Computed values

* CrWN2 (space group P-6m2), (0001)-plane biaxial strain: -1.5%: PBEsol net moment 0.02 μB per atom
* TiPt2NiSi4 (space group Pm): r2SCAN+rVV10 density of states within about 0.2 eV of the Fermi level 0.523 states/eV per atom
* YPb2 (space group P6/mmm): PBEsol energy of formation -0.26 eV per atom [lab value: YPb2 (phase not stated): formation enthalpy = -111.7 kJ/mol (direct isoperibol calorimetry)]
* FeNi3B2 (space group Fmm2), (100)-plane biaxial strain: +1.5%: PBE lattice constant a 4.163 Å, lattice constant b 7.232 Å, lattice constant c 7.176 Å, density 7.795 g/cm³, mean distance to the nearest neighbour 2.136 Å, shortest distance from B to its first shell of neighbours 2.082 Å
* Ga2NAs (space group P3m1): PBE lattice constant a 3.629 Å, lattice constant c 6.099 Å, density 5.451 g/cm³, mean distance to the nearest neighbour 2.118 Å, shortest distance from As to its first shell of neighbours 2.371 Å, longest distance from As to its first shell of neighbours 2.499 Å
* Ti3Nb2N5 (space group R-3m), (10-10)-plane biaxial strain: -0.8%: PBEsol volume 9.7 Å³ per atom
* TiZr2S6, sheet, +2.4% in-plane uniaxial strain perpendicular to the shortest lattice vector, other dimensions fixed: HSE03 ionization potential 6.63 eV
* ordered Hf0.5Ti0.5C (space group Pmmn), (010)-plane biaxial strain: +1.5%: PBE theoretical band gap 0.00 eV
* BaMgF2Br2 (space group Cm), fixed BaMgF2Cl2 cell: r2SCAN mean distance to the nearest neighbour 2.270 Å, mean distance from the Br site to its first shell of neighbours 2.557 Å
* BiSbSeTe2 (space group C2/m), (100)-plane biaxial strain: -3%: PBE+D3(BJ) volume 29.8 Å³ per atom
* Pb2ZrGeO6 (space group I4mm), Amm2 ordered phase, 100% dissimilar pairs: LAK (remark: doubtful) hole mass (harmonic mean over directions) 0.567 m_e
* MoGa2B2 (space group Imm2): PET-OMat-S (machine-learned potential) shear modulus (Hill average) 48.04 GPa, Young's modulus (Hill average) 129.9 GPa, Poisson's ratio (Hill average) 0.352, longitudinal speed of sound in a polycrystal 5.584 km/s, transverse speed of sound in a polycrystal 2.668 km/s, elastic Debye temperature 383.4 K
* iron(II) selenide (FeSe) (space group P63/mmc): r2SCAN+rVV10 theoretical band gap 0.00 eV
* molybdenum disulphide (MoS2), sheet: PET-OMat-S (machine-learned potential) (remark: without LO-TO splitting) top optical phonon 460 cm⁻¹
* Na4SbCoO5 (space group Cmcm): PBE+U largest spin moment on one atom 2.700 μB
* B2 AuZn (space group Pm-3m): PET-OMat-S (machine-learned potential) (remark: without LO-TO splitting) top optical phonon 129 cm⁻¹